According to r2SCAN+rVV10, BaSrVS4 [P21/m] has a Sr quadrupolar coupling magnitude of 24.4 MHz, a highest zero-field quadrupole resonance frequency of the Sr nuclei of 3.75 MHz, an EFG V$_{zz}$ (V) of -6.04 ×10²¹ V/m², a V-site field-gradient asymmetry parameter of 0.18, a V quadrupolar coupling magnitude of 7.59 MHz and a highest zero-field quadrupole resonance frequency of the V nuclei of 1.62 MHz. According to DFT-r2SCAN, tetragonal CrPtRhV [No. 119] has a Cr quadrupolar coupling magnitude of 5.79 MHz, a highest zero-field quadrupole resonance frequency of the Cr nuclei of 2.89 MHz, an EFG V$_{zz}$ (Rh) of 3.50 ×10²¹ V/m² and a Rh-site field-gradient asymmetry parameter of 0.00. According to DFT-r2SCAN, tetragonal Lu$_{2}$PbPd$_{2}$ [No. 127] has a lightness (L*) of 79, an a* coordinate in CIELAB color space of 1, a CIELAB yellow-blue coordinate b* of 1 and a C* (CIELAB color) of 1. At the DFT-r2SCAN level, NbIrSn [F-43m] shows a number of 4d electrons per niobium atom in filled states of 4.1, a normalized first moment of the occupied Nb 4d projected density of states about the VBM of -2.04 eV, a number of 5d electrons per iridium atom in filled states of 8.0, a normalized first moment of the occupied Ir 5d projected density of states about the VBM of -2.92 eV, a number of 5s electrons per tin atom in filled states of 1.3 and a normalized first moment of the occupied Sn 5s projected density of states about the VBM of -7.72 eV. According to DFT-r2SCAN, tetragonal Au$_{5}$CuZn$_{8}$ [No. 82] has a lightness (L*) of 90, an a* coordinate in CIELAB color space of 1, a CIELAB yellow-blue coordinate b* of 0.00 and a C* (CIELAB color) of 1. According to DFT-r2SCAN, CaLaNi4Si2 [P-6m2] has an optical reflectivity R at 450 nm of 43 %, an optical reflectivity R at 550 nm of 48 %, an optical reflectivity R at 633 nm of 50 % and an optical reflectivity R at 650 nm of 52 %. At the r2SCAN+rVV10 level, CdSnSbAs [R3m] shows an As-4p N(E$_{F}$) per eV per As atom of 0.045. According to DFT-r2SCAN, orthorhombic Al$_{2}$La$_{8}$Mg [No. 71] has a mean Bader atomic volume of lanthanum of 32.1 Å³, a mean Bader atomic volume of magnesium of 30.3 Å³ and a mean Bader atomic volume of aluminum of 33.9 Å³. At the r2SCAN+U level, SrAg3Co4O12 [Im-3] shows a first-neighbor distance r(Co–O) of 1.95 Å, a first-neighbor distance r(Ag–O) of 2.02 Å and a first-neighbor distance r(Sr–O) of 2.63 Å. At the DFT-r2SCAN level, Zr3Mn [Cmcm] (remark: metallic, and in good metals electrons carry most of the heat) shows a Pugh ratio (K/G) of 2.73, a longitudinal sound velocity of 4.52 km s⁻¹, a v$_{t}$ of 2.24 km s⁻¹, an average elastic wave velocity v$_{m}$ of 2.52 km s⁻¹, a Debye temperature of 270 K and a minimum lattice thermal conductivity of 0.65 W m⁻¹ K⁻¹. According to DFT-r2SCAN, tetragonal MgNi$_{3}$Zn$_{4}$ [No. 123] has an unscreened plasma energy of the conduction electrons of 5.97 eV, a lowest of the three principal unscreened plasma energies of 5.38 eV, a lowest bulk plasmon energy of 13.37 eV, a localised surface plasmon Q factor (−ε$_{1}$/ε$_{2}$) for 633 nm light of 0.36, a solar absorptance of an opaque sample of 35 % and a light transmittance τ$_{v}$ of a 10 nm layer of 37 %. At the DFT-r2SCAN level, Cu3Ag [P4/mmm] shows a mean Bader atomic volume of copper of 11.9 Å³ and a mean Bader atomic volume of silver of 15.9 Å³. According to DFT-r2SCAN, monoclinic Hg$_{2}$ORb$_{4}$ [No. 12] has an unscreened plasma energy of the conduction electrons of 1.91 eV, a lowest of the three principal unscreened plasma energies of 0.88 eV, a lowest bulk plasmon energy of 2.32 eV, a spectral width of the transmission window above the plasmon of 0.00 eV, a solar absorptance of an opaque sample of 63 % and a light transmittance τ$_{v}$ of a 10 nm layer of 71 %. According to DFT-r2SCAN, ErCoGa [Pnma] has a Weiss temperature neglecting the 4f magnetic moments of -370 K. According to r2SCAN+rVV10, monoclinic C$_{6}$H$_{12}$O$_{4}$·H$_{2}$O [No. 5] has an energy above the hull (EAH) of 123 meV atom⁻¹, an E$_{coh}$ of 4.30 eV/atom and a ρ of 1.48 g/cm^3. According to DFT-r2SCAN, orthorhombic AlLa$_{2}$Rh$_{2}$ [No. 71] has a number of 3p electrons per aluminum atom in filled states of 1.9 and a DOS-weighted average of E − E$_{F}$ over occupied Al 3p states of -2.52 eV. According to DFT-r2SCAN, hexagonal HfPt$_{6}$Zr [No. 194] has a maximum ρλ over the transport axes of 84.9 ×10⁻¹⁶ Ω m². According to r2SCAN+U, monoclinic CrCsF$_{6}$K$_{2}$ [No. 14] has an EFG V$_{zz}$ (Cs) of -12.9 ×10²¹ V/m², a Cs-site field-gradient asymmetry parameter of 0.72, a Cs quadrupolar coupling magnitude of 1.07 MHz, a highest zero-field quadrupole resonance frequency of the Cs nuclei of 0.216 MHz, an EFG V$_{zz}$ (K) of 1.89 ×10²¹ V/m² and a K-site field-gradient asymmetry parameter of 0.86. At the r2SCAN+rVV10 level, hexagonal InSb$_{5}$V$_{3}$ [No. 191] shows an abs. cross section per particle volume (small sphere in water, 400–700 nm) of 12 μm²/μm³ and an abs. cross section per particle volume (small sphere in water, 700–1350 nm) of 4.8 μm²/μm³. According to r2SCAN+rVV10, monoclinic C$_{8}$H$_{6}$F$_{8}$N$_{4}$O$_{8}$ [No. 14] has a heat of formation of -0.84 eV/atom. According to DFT-r2SCAN, monoclinic Ca$_{2}$N$_{2}$Zn [No. 12] has a pressure derivative of the band gap of -14.2 meV/GPa, a theoretical V(dE_g/dV) of 0.88 eV, a theoretical a$_{V}$ (lowest direct gap) of 0.88 eV and a bulk modulus (K) of 62.0 GPa. At the DFT-r2SCAN level, Mg2Pd8Sn [C2/m] shows a theoretical band gap E$_{g}$ of 0.00 eV. According to DFT-r2SCAN, the Mössbauer signal from 151Eu nuclei in monoclinic Au$_{2}$EuO$_{16}$S$_{4}$ [No. 12] has an isomer shift (IS) at the Eu site relative to EuF$_{3}$ of -6.6 mm/s. At the DFT-r2SCAN level, briartite (Cu$_{2}$FeGeS$_{4}$) shows a conduction-band effective mass parallel to the ab plane of 5.0 m₀ and an electron mass parallel to the c-axis of 2.5 m₀. At the DFT-r2SCAN level, orthorhombic Al$_{2}$Ga$_{3}$La$_{3}$ [No. 63] shows a number of 5d electrons per lanthanum atom in filled states of 2.2, a DOS-weighted average of E − E$_{F}$ over occupied La 5d states of -1.79 eV, a number of 4f electrons per lanthanum atom in filled states of 0.1, a DOS-weighted average of E − E$_{F}$ over occupied La 4f states of -1.32 eV, a number of 4s electrons per gallium atom in filled states of 1.1 and a DOS-weighted average of E − E$_{F}$ over occupied Ga 4s states of -6.21 eV. At the DFT-r2SCAN level, tetragonal Ir$_{5}$Ru [No. 123] shows an abs. cross section per particle volume (small sphere in water, 400–700 nm) of 6.8 μm²/μm³ and an abs. cross section per particle volume (small sphere in water, 700–1350 nm) of 1.9 μm²/μm³. At the DFT-r2SCAN level, NaCl-type cerium nitride shows an unscreened plasma energy of the conduction electrons of 3.29 eV, a lowest bulk plasmon energy of 12.80 eV, a solar absorptance of an opaque sample of 64 %, a light transmittance τ$_{v}$ of a 10 nm layer of 54 % and an avg. Im ε$_{inter}$ for λ from 800 to 2500 nm of 10. At the r2SCAN+U+rVV10 level, monoclinic Br$_{6}$CrIn$_{2}$Li [No. 14] shows a mean Bader atomic volume of lithium of 3.9 Å³, a mean Bader atomic volume of indium of 29.2 Å³, a mean Bader atomic volume of chromium of 10.2 Å³ and a mean Bader atomic volume of bromine of 33.2 Å³. According to DFT-r2SCAN, Zr2AlN [P63/mmc] has a wavelength at the reflectance minimum of 620 nm and a reflectance R(λ$_{dip}$) of 47 %. According to r2SCAN+rVV10, monoclinic Li$_{2}$MnTe$_{4}$U [No. 10] has a Fermi-level density of states g(E$_{F}$) in the presence of SOC of 0.26 per eV per atom. According to DFT-r2SCAN, orthorhombic GaZnZr [No. 62] has a Zn quadrupolar coupling magnitude of 9.02 MHz, a highest zero-field quadrupole resonance frequency of the Zn nuclei of 2.70 MHz, an EFG V$_{zz}$ (Ga) of 4.51 ×10²¹ V/m², a Ga-site field-gradient asymmetry parameter of 0.01, a Ga quadrupolar coupling magnitude of 18.7 MHz and a highest zero-field quadrupole resonance frequency of the Ga nuclei of 9.33 MHz. At the DFT-r2SCAN level, rhombohedral AlHf$_{2}$Mn$_{3}$ [No. 166] shows a mean Bader atomic volume of hafnium of 16.4 Å³, a mean Bader atomic volume of manganese of 17.1 Å³ and a mean Bader atomic volume of aluminum of 13.8 Å³.